compound	space group	functional	calculated energy gap [eV]
HgTaNi2	P4/mmm	HSE06 hybrid DFT	0.00